monoclinic magnesium rhodium oxide MgRh$_3$O$_6$ (#10) | r2SCAN | Rh 4d electron count per atom (filled states): 7.2 | E$_F$-referenced center of mass of the occupied Rh 4d partial DOS: -2.80 eV | O 2p electron count per atom (filled states): 4.9 | E$_F$-referenced center of mass of the occupied O 2p partial DOS: -4.26 eV
monoclinic silver cadmium gallium selenide AgCd$_2$GaSe$_4$ (#8) | r2SCAN+rVV10 | Ag 4d electron count per atom (filled states): 9.8 | occupied Ag 4d band centre relative to the VBM: -3.34 eV | Cd 4d electron count per atom (filled states): 10 | occupied Cd 4d band centre relative to the VBM: -8.53 eV | Ga 4s electron count per atom (filled states): 1.1 | occupied Ga 4s band centre relative to the VBM: -7.68 eV